Compound, Symmetry, Functional, Result
SrAg3Ga2, C2/m, r²SCAN, average net Bader charge per Sr atom 1.40 e; average net Bader charge per Ag atom -0.35 e; average net Bader charge per Ga atom -0.18 e
MgPd₂PtB, "P4/mmm, No. 123", r²SCAN, ωp 4.71 eV; rms Fermi velocity ⟨v_F²⟩^(1/2) 4.92 ×10⁵ m/s; ρ0 × λ 11.7 ×10⁻¹⁶ Ω m²; plasma frequency along the direction where it is lowest 4.68 eV; maximum plasma frequency 4.73 eV; resistivity × MFP along the best axis 11.2 ×10⁻¹⁶ Ω m²